Simulation summary

Calculations on MgGeP2O8 (C2/m) (+1% uniaxial strain along [001]) with r2SCAN+D3(BJ) yield a lowest optical phonon at the zone centre (negative if imaginary) of 159.2 cm⁻¹, a mean electronic relative permittivity of 2.910 and a long-wavelength refractive index (mean over directions) of 1.706.